First-principles data

tetragonal SrB₂C₂ (space group #140) by r2SCAN => C33 161.6 GPa, C44 61.66 GPa, polycrystalline Poisson's ratio ν (Hill average) 0.207, polycrystalline P-wave velocity 8.455 km s⁻¹, aggregate shear-wave velocity V_S 5.141 km s⁻¹, Debye temperature from elastic constants 740.9 K
tetragonal La₄AsTe₃ (space group #139) by HSE06 => C33 145.1 GPa, C44 16.84 GPa, polycrystalline Poisson's ratio ν (Hill average) 0.286
tetragonal Pt₂CuGa (space group #123) by r2SCAN => C33 267.9 GPa, C44 82.70 GPa, polycrystalline Poisson's ratio ν (Hill average) 0.337, polycrystalline P-wave velocity 4.514 km s⁻¹, aggregate shear-wave velocity V_S 2.239 km s⁻¹, Debye temperature from elastic constants 310.4 K
tetragonal BaMgPt₂In (space group #119) by PBEsol => C33 133.7 GPa, C44 25.77 GPa, polycrystalline Poisson's ratio ν (Hill average) 0.364
MgLa3Y2 (space group P4/mmm) by PBEsol => C33 42.23 GPa, C44 28.87 GPa, polycrystalline Poisson's ratio ν (Hill average) 0.294, polycrystalline P-wave velocity 3.207 km s⁻¹, aggregate shear-wave velocity V_S 1.732 km s⁻¹, Debye temperature from elastic constants 181.5 K
RhPtAg (space group P4/nmm) by PBEsol => C33 275.2 GPa, C44 86.81 GPa, polycrystalline Poisson's ratio ν (Hill average) 0.320
rhombohedral Ba₃SrPt₃ (space group #148) by PBEsol => C33 62.87 GPa, C44 14.15 GPa, polycrystalline Poisson's ratio ν (Hill average) 0.318, polycrystalline P-wave velocity 2.627 km s⁻¹, aggregate shear-wave velocity V_S 1.359 km s⁻¹, Debye temperature from elastic constants 142.1 K
tetragonal Pt₅Cu₄ (space group #139) by PBEsol => C33 272.9 GPa, C44 94.29 GPa, polycrystalline Poisson's ratio ν (Hill average) 0.369, polycrystalline P-wave velocity 4.377 km s⁻¹, aggregate shear-wave velocity V_S 1.993 km s⁻¹, Debye temperature from elastic constants 280.5 K
tetragonal CaIrSn₃ (space group #107) by PBEsol => C33 112.9 GPa, C44 7.59 GPa, polycrystalline Poisson's ratio ν (Hill average) 0.408, polycrystalline P-wave velocity 3.531 km s⁻¹, aggregate shear-wave velocity V_S 1.393 km s⁻¹, Debye temperature from elastic constants 161.3 K
tetragonal NbNi₂Si₂ (space group #139) by PBEsol => C33 334.9 GPa, C44 91.58 GPa, polycrystalline Poisson's ratio ν (Hill average) 0.316, polycrystalline P-wave velocity 6.833 km s⁻¹, aggregate shear-wave velocity V_S 3.545 km s⁻¹, Debye temperature from elastic constants 506.9 K
tetragonal Nb₈Ni (space group #139) by PBEsol => C33 268.6 GPa, C44 43.04 GPa, polycrystalline Poisson's ratio ν (Hill average) 0.385, polycrystalline P-wave velocity 5.323 km s⁻¹, aggregate shear-wave velocity V_S 2.301 km s⁻¹, Debye temperature from elastic constants 302.4 K
tetragonal PtCoNi₂Si₂ (space group #99) by PBEsol => C33 393.1 GPa, C44 68.24 GPa, polycrystalline Poisson's ratio ν (Hill average) 0.361, polycrystalline P-wave velocity 5.664 km s⁻¹, aggregate shear-wave velocity V_S 2.639 km s⁻¹, Debye temperature from elastic constants 388.8 K
tetragonal WRuNi₂ (space group #123) by HSEsol => C33 440.8 GPa, C44 183.7 GPa, polycrystalline Poisson's ratio ν (Hill average) 0.299, polycrystalline P-wave velocity 6.079 km s⁻¹, aggregate shear-wave velocity V_S 3.257 km s⁻¹, Debye temperature from elastic constants 472.1 K
tetragonal ordered Hf₀.₈Ti₀.₂N (space group #87) by PBEsol => C33 622.3 GPa, C44 131.5 GPa, polycrystalline Poisson's ratio ν (Hill average) 0.250, polycrystalline P-wave velocity 6.366 km s⁻¹, aggregate shear-wave velocity V_S 3.677 km s⁻¹, Debye temperature from elastic constants 545.6 K
tetragonal K₂MgSnS₄ (space group #121) by GAM => C33 86.81 GPa, C44 9.25 GPa, maximum zone-centre vibrational frequency of the computational cell 359.0 1/cm, polycrystalline Poisson's ratio ν (Hill average) 0.261, polycrystalline P-wave velocity 3.890 km s⁻¹, aggregate shear-wave velocity V_S 2.212 km s⁻¹
hexagonal Ti₄ZnN₃ (space group #194) by HSE06 => C33 334.2 GPa, C44 121.0 GPa, polycrystalline Poisson's ratio ν (Hill average) 0.228
tetragonal VRu₂Zn (space group #123) by HSE06 => C33 294.7 GPa, C44 103.4 GPa, polycrystalline Poisson's ratio ν (Hill average) 0.306
α-Ta2C (space group P-3m1) by HSE06 => C33 546.0 GPa, C44 135.3 GPa, polycrystalline Poisson's ratio ν (Hill average) 0.272, polycrystalline P-wave velocity 5.634 km s⁻¹, aggregate shear-wave velocity V_S 3.152 km s⁻¹, Debye temperature from elastic constants 436.1 K
Ta2Nb2Ru (space group I4/mmm) by PBEsol => C33 355.1 GPa, C44 80.08 GPa, polycrystalline Poisson's ratio ν (Hill average) 0.336, polycrystalline P-wave velocity 5.096 km s⁻¹, aggregate shear-wave velocity V_S 2.535 km s⁻¹, Debye temperature from elastic constants 331.8 K
Ti6CoSe2 (space group P-62m) by PBEsol => C33 240.1 GPa, C44 91.31 GPa, polycrystalline Poisson's ratio ν (Hill average) 0.268, polycrystalline P-wave velocity 6.475 km s⁻¹, aggregate shear-wave velocity V_S 3.644 km s⁻¹, Debye temperature from elastic constants 489.3 K
LaPt4Pd (space group P6/mmm) by r2SCAN => C33 334.3 GPa, C44 71.46 GPa, polycrystalline Poisson's ratio ν (Hill average) 0.322, polycrystalline P-wave velocity 4.308 km s⁻¹, aggregate shear-wave velocity V_S 2.206 km s⁻¹, Debye temperature from elastic constants 277.7 K
trigonal Sc₃NiAu₂ (space group #164) by PBEsol => C33 161.2 GPa, C44 36.46 GPa, polycrystalline Poisson's ratio ν (Hill average) 0.354, polycrystalline P-wave velocity 4.277 km s⁻¹, aggregate shear-wave velocity V_S 2.035 km s⁻¹, Debye temperature from elastic constants 260.9 K
rhombohedral MgLaSc₂Pd₄ (space group #166) by PBEsol => C33 79.79 GPa, C44 33.21 GPa, polycrystalline Poisson's ratio ν (Hill average) 0.354, polycrystalline P-wave velocity 4.044 km s⁻¹, aggregate shear-wave velocity V_S 1.922 km s⁻¹, Debye temperature from elastic constants 240.6 K
hexagonal Hf₂Co₃Ge (space group #194) by PBEsol => C33 361.4 GPa, C44 53.03 GPa, polycrystalline Poisson's ratio ν (Hill average) 0.309, polycrystalline P-wave velocity 5.096 km s⁻¹, aggregate shear-wave velocity V_S 2.677 km s⁻¹, Debye temperature from elastic constants 373.9 K